CaMnSn in P4/nmm by HSE => calculated smallest direct band-gap energy Eg,dir 0.49 eV
BaAgW2O8 in P-1 by r²SCAN => Bader volume averaged over Ag sites 18.2 Å³, Bader volume averaged over Ba sites 26.0 Å³, Bader volume averaged over W sites 9.3 Å³, Bader volume averaged over O sites 15.1 Å³
Zn2SnSiAs4 in I-4 by r²SCAN => EFG Vzz (Sn) -0.87 ×10²¹ V/m², asymmetry parameter η of the Sn EFG tensor 0.00, EFG Vzz (Si) 0.21 ×10²¹ V/m², asymmetry parameter η of the Si EFG tensor 0.00, EFG Vzz (As) -15.0 ×10²¹ V/m², asymmetry parameter η of the As EFG tensor 0.75
NbZnGaAl in I-4m2 by r²SCAN => magnitude of CQ(Zn) 6.73 MHz, Zn NQR frequency ν_NQR (highest line) 2.02 MHz, EFG Vzz (Ga) 12.6 ×10²¹ V/m², asymmetry parameter η of the Ga EFG tensor 0.00, magnitude of CQ(Ga) 52.1 MHz, Ga NQR frequency ν_NQR (highest line) 26.1 MHz
Sr2Pt2Ge in C2/c by r²SCAN => mean Bader charge on strontium atoms 1.36 e, mean Bader charge on platinum atoms -1.24 e, mean Bader charge on germanium atoms -0.23 e
LaZrSb2 in R-3m by r2SCAN+rVV10 => electronic density of states at the Fermi level N(EF) 0.57 per eV per atom
La2RhGa3 in Fmmm by r²SCAN => unscreened plasma energy of the conduction electrons 2.90 eV, smallest eigenvalue of the unscreened plasma frequency tensor 2.06 eV, lowest plasmon excitation energy 12.76 eV, LSPR quality factor −ε′/ε″ (λ = 633 nm) 0.19, opaque-surface solar absorptance α_sol 42 %, luminous transmittance T_lum for a 10 nm thin film 37 %
NaBa3US6 in R-3c by r2SCAN+rVV10 => density of states effective mass for electrons 8.2 m_e, Nc at 300 K 5.8e+20 cm^-3, energy distance to the next-lowest conduction band with the same spin orientation 0.00 eV, valence band DOS mass 25 m_e, effective density of states in the valence band at 300 K 3.1e+21 cm^-3, VB1–VB2 splitting in the spin channel of the VBM 0.47 eV